DFT results

With HSE06+D3(BJ), we obtain for interstitial H near the interface of amorphous HfO2 on monolayer WS2 (0.4 Å into the monolayer WS2 from interface 1, bonded to 1 O at charge +1, bonded to 1 Hf at charge -1) (remark: one site in one model; a metastable level; its depth differs with its charge; this method missed its lab check) a trap level Et(0/-1) measured from EV of the WS₂ monolayer of 0.54 eV, an E_CBM(monolayer WS₂) − ε(0/-1) of 1.53 eV, a trap energy ET − EV for the 0/-1 transition, with respect to the a-HfO₂ valence band of 1.79 eV and an Ec − E(0/-1), amorphous HfO₂ of 3.76 eV.